Simulation summary

Compound	Symmetry	Case	Method	Remark	ΔEf [eV]
tetragonal Sr2Pt4NiSi3	P-4m2	neutral V_{Si} center (5-fold site), pure-element reservoirs, 30-atom supercell	r²SCAN+rVV10	-	2.0
Mg14CrGa	P-6m2	neutral Cr-on-Mg antisite (next to 1 Cr, 1 Ga and 10 Mg), 32-atom cell, from the pure elements	DFT-HSE06	doubtful: it includes the strain energy of another functional's geometry	0.4
tetragonal ScHfZn2	P4/mmm	neutral Sc_{Zn} center, pure-element reservoirs, 32-atom supercell	PET-OMat-S (machine-learned potential)	-	1.6
tetragonal V2MoCr	P4/mmm	neutral antisite vanadium on the Mo sublattice, pure-element reservoirs, 32-atom supercell	DFT-HSE06	doubtful: it includes the strain energy of another functional's geometry	0.2
rhombohedral Mg2IrAl3	R-3m	neutral Mg_{Al} center, pure-element reservoirs, 24-atom supercell	DFT-HSE06	doubtful: it includes the strain energy of another functional's geometry	0.5
tetragonal Tl2CuNiF6	P4/mmm	neutral V_{Tl} center, pure-element reservoirs, 30-atom supercell	vdW-DF2	not the ground state; doubtful: it includes the strain energy of another functional's geometry	2.8
monoclinic TaNb4TiC3	Cm	neutral V_{Ta} center, pure-element reservoirs, 36-atom supercell	DFT-r2SCAN	-	5.2
monoclinic Li2HgHF6	C2/m	neutral V_{Li} center, pure-element reservoirs, 30-atom supercell	PET-MAD-S 1.6 (machine-learned potential)	-	6.5